## nitrogen vacancy near the SiO2/GaN(1-100) interface, 0.5 Å into the GaN from interface 1, at a site bonded to 3 Ga + 1 Si
HISS results
remark: one site in one model; the defect moves or rebonds away from this site; includes a wider rearrangement of the stack; the same calculation in HSE06 missed its lab check
thermodynamic charge transition level ε(+3/+1) referenced to the GaN valence band maximum: 2.12 eV

## gallium on the silicon site near the interface of Si3N4 on polar-face GaN, 5.0 Å into the amorphous Si3N4 from interface 2, the N face, (000-1), of GaN against Si3N4, at a site bonded to 4 N
TASK results
remark: one site in one model; involves a charge at which the stack's own anions bond to each other; the same calculation in HSE06 missed its lab check
thermodynamic charge transition level ε(+1/0) referenced to the GaN valence band maximum: 0.96 eV

## O interstitial near the Al2SiO5/GaN(0001) interface, 5.4 Å into the GaN from interface 2, the N face, (000-1), of GaN against Al2SiO5, bonded to 4 Ga at charge +2, bonded to 3 Ga at charge -2
HISS results
remark: one site in one model; includes a wider rearrangement of the stack; the defect moves or rebonds away from this site; the same calculation in HSE06 missed its lab check
thermodynamic charge transition level ε(+2/+1) referenced to the GaN valence band maximum: 1.85 eV
thermodynamic charge transition level ε(+1/0) referenced to the GaN valence band maximum: 2.03 eV

## F on N's site with added H near the interface of Al2O3 on GaN(0001), 4.7 Å into the GaN from interface 1, the Ga face, (0001), of GaN against Al2O3
TASK results
remark: one site in one model; one charge is only metastable; its depth differs with its charge; the same calculation in HSE06 missed its lab check
thermodynamic charge transition level ε(+2/+1) referenced to the GaN valence band maximum: -0.58 eV